DFT results

| Compound | Symmetry | Theory | Computed band-gap energy [eV] | observed |
|---|---|---|---|---|
| ZnBeTe2 | P-4m2 | DD-r2SCANH with spin-orbit coupling | 2.52 | - |
| Tl3NbS4 | I-43m | HSE06+D3 | 3.06 | band gap = 2.58 eV |
| SrPt3O6 | Cmmm | DFT-r2SCAN | 0.12 | - |
| CuGaCr4Te8 | F-43m | DFT-HSE06 | 0.00 | - |